First-principles data

amorphous InGaZnO4, O atom (bonded to 1 In, 1 Ga and 2 Zn; to 1 In, 1 Ga and 1 Zn without the defect; 2.80 Å from the defect) at interstitial H (charge -1; as a hydroxyl; nearest metals Ga at 2.4 Å, Ga at 2.6 Å, Zn at 2.9 Å, In at 2.9 Å and Zn at 3.0 Å); DFT (r2SCAN) (remark: such values missed their lab check; a learned potential made the glass; it may ionize in a larger cell; metals trap two of the electrons, and in HSE06 such forms are almost never as stable as charge +1; includes a lasting rearrangement of the glass); ¹⁷O C_Q 2.59 MHz; quadrupolar asymmetry 0.51